DFT results

r²SCAN+rVV10 predicts that a shorted FeCAP made of (111)-oriented Pca21 Hf0.5Zr0.5O2 and Ru(0001) electrodes (6 cation planes thick, ordered alloy, hcp Ru strained to fit the film, abrupt single-domain model, polarization counted from cubic fluorite, with 1/2 O removed and 1/2 N added for each outermost cation at its top interface, polarized toward the top interface, at the interface that the polarization points toward) (remark: not checked against measurements) has a 2D density of N(film)···Ru(electrode) close contacts of 13.3 per nm², a shortest N(film)–Ru(electrode) distance of 2.04 Å, a mean interfacial bond length between film N and electrode Ru of 2.08 Å, a 2D density of O(film)···Ru(electrode) close contacts of 2.2 per nm², a shortest O(film)–Ru(electrode) distance of 2.15 Å and a mean interfacial bond length between film O and electrode Ru of 2.15 Å.